compound  symmetry  system  method  remark  result
WMo3SSe7  Pm  neutral missing Mo atom (v_Mo) (site 2 of 3), 24-atom simulation cell  r2SCAN+rVV10  -  mean outward relaxation of the nearest neighbours around the defect 0.025 Å; maximum atomic displacement in the host lattice 0.467 Å
GeSi3C3Sn  P1  neutral Si vacancy (site 6 of 6), 32-atom cell  GGA-PBEsol  -  DOS within ~0.4 eV of EF 0.182 states/eV per atom
Zn2GeSiN4  I-42m  C atom occupying a N lattice site (C_N), 1/16 substitution  HSE06 hybrid DFT  doubtful: the run may have ended in a false, metastable or unconverged electronic or spin state  computed widest DOS gap near the Fermi level EF 2.063 eV; computed energy gap between occupied and unoccupied states 0.000 eV; cell spin magnetic moment 0.000 Bohr magnetons; max. atomic spin moment ms 0.000 Bohr magnetons
TiPd6Bi  P4/mmm  neutral Pd vacancy (next to 2 Bi, 8 Pd and 2 Ti), 32-atom cell, from the pure elements  r2SCAN meta-GGA  -  ΔEf 1.43 eV
La3RhAl3Ge2  P-62m  (10-10) facet, 18.7 Å thin film  HSE06 hybrid DFT  -  vacuum work function 2.64 eV
rhombohedral Al4C3  -  Cl atom occupying a C lattice site (Cl_C) (6-fold site), 1/21 substitution  rev-vdW-DF2  doubtful: it includes the strain energy of another functional's geometry  ΔE_sub 3.34 eV
V2Ti2O7  P-1  (010) surface, 15.0 Å film  r2SCAN+rVV10  -  max. atomic spin moment ms 1.593 Bohr magnetons
Pt3GeBi5  -  (10-10) surface slab, roughly 11 angstroms thick, using the ordered phase's crystallographic axes, outermost bismuth atoms replaced by tin  HSE06 hybrid DFT  -  computed electronic band gap 0.00 eV